First-principles data

wurtzite AlN [P63mc], Ge on Al's site next to Si on Al's site, in its lowest form at each charge by r²SCAN (remark: the pair may not be bound; its two charges lie on unlike sites or axes; not checked against measurements) → (2+/0) transition level above the valence band 3.48 eV, dε(+2/0)/dP, referenced to the VBM 22 meV/GPa, pressure coefficient of the energy separation from the (+2/0) level up to the CBM 20 meV/GPa